BrNPt2 (P-4m2, No. 115)
functional: optB88-vdW
elastic stiffness constant C44: 17.63 GPa
Voigt-Reuss-Hill Poisson ratio ν_VRH: 0.390

Ge2O8ScTa (I-4, No. 82)
functional: MACE-MPA-0 (machine-learned potential)
K0: 201 GPa

NbTiSi4 (F222)
functional: PET-OMat-S (machine-learned potential)
K0: 157 GPa

SeSnTe (P-3m1, No. 164)
functional: PBE+D3(BJ)
cell volume per atom: 28.3 A^3/atom

ordered Ta0.25Nb0.75O2 (Pmmm, No. 47)
functional: DFT-PBEsol
N(E) within ~0.4 eV of EF: 0.463 states/eV per atom

gallium aluminum bismuth nitride (Ga3Al3Bi2N4) (Cm, No. 8)
functional: DFT-PBE
N(E) within ~0.4 eV of EF: 0.099 states/eV per atom

strontium calcium ruthenium oxide (SrCaRu2O6) (I-42m, No. 121)
functional: DFT-PBE
cell volume per atom: 12.1 A^3/atom

ordered Cd0.25Zn0.75Se (P3m1, No. 156)
functional: DFT-PBEsol
ΔHf: -0.62 eV atom⁻¹

Al2As4Ga3P (R3m, No. 160)
functional: PET-OMat-S (machine-learned potential)
isotropic shear modulus μ (Hill approximation): 40.57 GPa
aggregate Young's modulus Y (VRH): 100.8 GPa
elastic stiffness constant C11: 126.5 GPa
elastic stiffness constant C12: 38.69 GPa
elastic stiffness constant C13: 30.63 GPa
elastic stiffness constant C33: 134.6 GPa

Al2NTe (R-3m, No. 166)
functional: DFT-PBE
ΔHf: 0.00 eV atom⁻¹

Cd3Ga8 (Immm)
functional: PET-OMat-S (machine-learned potential)
ΔHf: 0.10 eV atom⁻¹

Pd5InAs (P4/mmm), +2% biaxial strain in the (001) plane, other dimensions held
functional: DFT-PBE
N(E) within ~0.2 eV of EF: 0.205 states/eV per atom
E(ε) − E(0): 12.52 meV/atom
half-trace of the in-plane stress tensor (compression negative): 5.761 GPa

titanium ruthenium iridium oxide (TiRu2IrO8) (P2/m, No. 10), uniaxially strained by -0.8% along [100]
functional: DFT-PBE
longest Ru–X distance (X = first-shell neighbor): 1.999 Å
average strain perpendicular to the loading direction: 0.318 %

ordered Hf0.5Zr0.5Se2 (P2_1/c, No. 14)
functional: PET-MAD-S 1.6 (machine-learned potential)
cell volume per atom: 25.4 A^3/atom

AlB2P3 (P3m1), +0.5% uniaxial strain along [0001]
functional: GLLB-SC
hole eff. mass (directional harmonic avg.): 0.380 m_e

NdSe (Fm-3m), on the lattice of NdTe
functional: MACE-MPA-0 (machine-learned potential)
K0: 28 GPa